First-principles data

r²SCAN on HSE06 geometries run on cubic Y2O3 (Ia-3), Hf on Y's site next to N on O's site, charge -1, spin 1/2, on the Y site with 6 O at a mean 2.28 Å, about C1 symmetry, nucleus: Y with 6 O at 2.28 to 2.36 Å, with the most spin (remark: hardly checked against measurements for such a metal; the orbital term is left out, and may be large; the isotropic part lacks core polarization) finished: A_iso(⁸⁹Y) = -43.8 MHz, axial component b of the ⁸⁹Y hyperfine tensor (where A∥ = a + 2b) = -2.06 MHz